First-principles data

ErSF [P4/nmm]
functional: r2SCAN
D_calc: 7.75 g/cc
ΔE vs. competing phases: -5 meV/atom
measured: density = 7.63 g/cm³ (tetragonal PbFCl type, X-ray density)

Ga₃Nb₅ [I4/mcm]
functional: PBEsol
D_calc: 8.50 g/cc
D(EF): 0.59 per eV per atom

Pd₆SiTe₂ [P6̄2m]
functional: r2SCAN
D_calc: 9.86 g/cc
ΔE vs. competing phases: 63 meV/atom
cohesive energy: 4.19 eV atom⁻¹
D(EF): 0.33 per eV per atom

Th2Ni2In [P4/mbm]
functional: r2SCAN+rVV10
D_calc: 10.86 g/cc
ΔE vs. competing phases: -57 meV/atom
cohesive energy: 5.56 eV atom⁻¹
D(EF): 0.74 per eV per atom

Zn₄Cu₂Rh₂La₃ [Immm]
functional: r2SCAN
D_calc: 7.85 g/cc
ΔE vs. competing phases: 52 meV/atom
cohesive energy: 3.77 eV atom⁻¹
D(EF): 0.52 per eV per atom

WPt [Pmma]
functional: PBE
D_calc: 20.24 g/cc
cohesive energy: 7.21 eV atom⁻¹
D(EF): 0.71 per eV per atom

CrOBr [Pmmn]
functional: r2SCAN+rVV10
D_calc: 4.73 g/cc
ΔE vs. competing phases: 63 meV/atom
cohesive energy: 4.49 eV atom⁻¹

PbGeB₂O₆ [R3̄]
functional: r2SCAN
D_calc: 5.98 g/cc
ΔE vs. competing phases: 26 meV/atom
cohesive energy: 5.73 eV atom⁻¹

B19 PtV [Pmma]
functional: PBE
D_calc: 14.17 g/cc
ΔE vs. competing phases: -56 meV/atom
cohesive energy: 6.02 eV atom⁻¹
D(EF): 0.60 per eV per atom

Li2NiO3 [C2/m]
functional: r2SCAN
D_calc: 4.24 g/cc
ΔE vs. competing phases: -81 meV/atom
cohesive energy: 4.39 eV atom⁻¹

ZrScLiTe₄ [P3m1]
functional: r2SCAN+D4
D_calc: 5.56 g/cc
D(EF): 0.27 per eV per atom

HoBiO3 [R3c]
functional: r2SCAN
D_calc: 8.96 g/cc
ΔE vs. competing phases: 56 meV/atom